compound; case; functional; remark; mean distance between indium and its coordinating neighbours [Å]; effective coordination number of In; mean distance between titanium and its coordinating neighbours [Å]; effective coordination number of Ti
α-PbO2-structured TiO2 with 1 Ti replaced by In and 1 O replaced by Cl in a cell of 8 formula units; most stable arrangement identified, P1 cell fully relaxed at 0 GPa; r²SCAN+rVV10; "not checked against measurements; the α-PbO2-type cell's phonons weren't tested"; 2.163; 5.7; 1.918; 4.8